Simulation summary

orthorhombic Rb2Ag2ZrSe4 in No. 21; r2SCAN; median photon energy of the optical transitions: 5.378 eV